rhombohedral CoLa₂Ru₃ (space group R3̄m), neutral interstitial oxygen (Oᵢ), 24-atom cell by PBEsol → electronic density of states near the Fermi level (within about 0.4 eV) 1.229 states/eV per atom, spin polarization near EF -10.36 %, net μ_spin per cell 1.232 μ_B, max. atomic spin moment ms 0.571 μ_B
monoclinic AgAu₃Cu₂Sn₂ (space group Pm), neutral silver vacancy (V_Ag), 32-atom cell by AM05 → electronic density of states near the Fermi level (within about 0.4 eV) 0.338 states/eV per atom